Calculated properties

| crystal | system | method | remark | energy of adsorption before reaction (negative = favourable) [eV] | energy change on forming the product from the separated reactants [eV] |
|---|---|---|---|---|---|
| (10-10) face of α-quartz SiO2 carrying 7.6 vicinal silanol groups per nm² | etch step (*O)2Si(OH)2 + H2O(g) → (*O)Si(OH)3 + *OH (H2O breaking the Si-O back bond; once the site has reacted with 1 H2O), 1.31 nm² surface cell | HSE06-D3(BJ)//r2SCAN+rVV10 with a CCSD(T) cluster correction | not checked against measurements | -0.63 | 0.09 |